DFT results

With HSE06, we obtain for TiPdPt (P63/mmc) (remark: doubtful: it includes the strain energy of another functional's geometry) a formation energy per atom of -0.9 eV atom⁻¹.

Calculations on tetragonal ordered Cs0.5Rb0.5Br (P4/mmm, #123) with r2SCAN+D4 (remark: doubtful: it includes the strain energy of another functional's geometry) yield a formation energy per atom of -2.1 eV atom⁻¹.

With PBEsol, we obtain for hexagonal vanadium silver aluminum carbide V4AgAlC2 (P-6m2, #187) a formation energy per atom of -0.4 eV atom⁻¹.

With LDA, we obtain for orthorhombic calcium oxide CaO3 (Aea2, #41) a formation energy per atom of -1.9 eV atom⁻¹.

Calculations on rhombohedral rubidium indium oxide RbInO2 (R-3m, #166) with r2SCAN+D4 yield a formation energy per atom of -1.8 eV atom⁻¹.

With r2SCAN+rVV10, we obtain for monoclinic CoNiCu10 intermetallic (C2/m, #12) a formation energy per atom of 0.1 eV atom⁻¹.

Calculations on tetragonal AgCuTlInTe4 (I-4, #82) with PET-OMat-S (machine-learned potential) yield a formation energy per atom of -0.2 eV atom⁻¹.

Calculations on LiAgTeBr6 (R3) with r2SCAN+D3(BJ) yield a formation energy per atom of -0.9 eV atom⁻¹.

Calculations on orthorhombic barium copper silver germanide Ba2CuAgGe6 (Amm2, #38) with LDA yield a formation energy per atom of -0.4 eV atom⁻¹.

Calculations on cubic barium palladium oxide BaPdO3 (Pm-3m, #221) with WC yield a formation energy per atom of -1.6 eV atom⁻¹.

With BEEF-vdW, we obtain for monoclinic MgZnCd2S3Se (Cm, #8) a formation energy per atom of -0.9 eV atom⁻¹.

With PBEsol, we obtain for tetragonal MoCo8 intermetallic (I4/mmm, #139) a formation energy per atom of 0.0 eV atom⁻¹.

With r²SCAN, we obtain for tetragonal MgCdGe2P4 (I-4, #82) a formation energy per atom of -0.3 eV atom⁻¹.

With MS2, we obtain for tetragonal lithium indium aluminum telluride Li2InAlTe4 (I-4, #82) (remark: doubtful: it includes the strain energy of another functional's geometry) a formation energy per atom of -0.7 eV atom⁻¹.

Calculations on tetragonal vanadium gallium germanide V4GaGe (P4/mmm, #123) with SCAN (remark: doubtful: it includes the strain energy of another functional's geometry) yield a formation energy per atom of -0.3 eV atom⁻¹.

Calculations on rhombohedral Ga4Al3N3Sb4 (R3m, #160) with PET-OMAD-S (machine-learned potential) yield a formation energy per atom of 0.0 eV atom⁻¹.

Calculations on monoclinic VCr2 intermetallic (C2/m, #12) with LDA (remark: doubtful: it includes the strain energy of another functional's geometry) yield a formation energy per atom of -0.1 eV atom⁻¹.

With SevenNet-0 (machine-learned potential), we obtain for monoclinic BaSrCaTeO6 (Cm, #8) a formation energy per atom of -2.4 eV atom⁻¹.

Calculations on Ba2CuAg (R3m) with PBEsol yield a formation energy per atom of -0.1 eV atom⁻¹.

Calculations on PtCuPS2 (Cmc21) with r²SCAN (remark: doubtful: it includes the strain energy of another functional's geometry) yield a formation energy per atom of -0.5 eV atom⁻¹.

With LDA, we obtain for hexagonal MgGeS2 (P63mc, #186) a formation energy per atom of -0.8 eV atom⁻¹.

With AM05, we obtain for cubic MgCaScIn intermetallic (F-43m, #216) a formation energy per atom of -0.3 eV atom⁻¹.

With rVV10, we obtain for orthorhombic tungsten titanium molybdenum sulfide W2TiMoS8 (Pmm2, #25) a formation energy per atom of -1.0 eV atom⁻¹.

With PBEsol, we obtain for tetragonal titanium hafnium vanadium germanide Ti2HfVGe2 (P-4m2, #115) a formation energy per atom of -0.5 eV atom⁻¹.